Simulation summary

| Formula | Space group | System | Method | Result | lab value |
|---|---|---|---|---|---|
| Tl2Sn2S3 | C2/c | neutral Sn vacancy, 28-atom cell | HISS+SOC | computed widest gap in the density of states around E_F 1.244 eV; computed energy separation between the highest filled and lowest empty states 1.244 eV | - |
| O2Si | C2 | - | LC-ωPBE | computed widest gap in the density of states around E_F 13.24 eV; computed energy separation between the highest filled and lowest empty states 13.24 eV | O2Si (phase not stated): band gap = 9.0 eV (indirect) |
| AlLaLi2O4 | I-42m | - | HSE06 | computed widest gap in the density of states around E_F 6.621 eV; computed energy separation between the highest filled and lowest empty states 6.621 eV | - |
| MgGd3AlS7 | P63 | neutral Al interstitial, 24-atom cell | HISS | computed widest gap in the density of states around E_F 2.208 eV; computed energy separation between the highest filled and lowest empty states 0.327 eV; net μ_spin per cell 43 μB; highest spin moment of any atom 7.248 μB | - |
| Be2Zn4SSe5 | P3m1 | neutral S-on-Se antisite (site 5 of 5), 48-atom cell | PBEsol | computed widest gap in the density of states around E_F 1.738 eV; computed energy separation between the highest filled and lowest empty states 1.738 eV | - |
| ordered Cd0.25Zn0.75Te | Pmm2 | neutral Vac_Te (next to 2 Cd and 2 Zn), 32-site supercell | CAM-B3LYP | computed widest gap in the density of states around E_F 4.826 eV; computed energy separation between the highest filled and lowest empty states 4.826 eV | - |
| AgF4Rh | P2_1/c | Pd_Rh, 1/4 substitution | HSE06 | computed widest gap in the density of states around E_F 1.752 eV; computed energy separation between the highest filled and lowest empty states 1.752 eV; net μ_spin per cell 1 μB; highest spin moment of any atom 0.682 μB | - |
| HfNi4Si4Ti3 | P-43m | neutral Vac_Ti, 24-site supercell | mBJ | computed widest gap in the density of states around E_F 0.292 eV; computed energy separation between the highest filled and lowest empty states 0.000 eV | - |